DFT results

- monoclinic ordered Li2La2Si0.5Ge2.5 (Cm, No. 8): PBEsol volume per atom 20.8 Å3/atom